B<sub>5</sub>PAs<sub>2</sub>Sb<sub>2</sub> (space group Imm2, #44) by PET-OMat-S (machine-learned potential) -> Debye temperature from elastic constants 581.2 K
gallium nitride Ga<sub>2</sub>N (space group I4<sub>1</sub>/amd, #141) by hybrid DFT (HSE06) -> theoretical band-gap energy 0.00 eV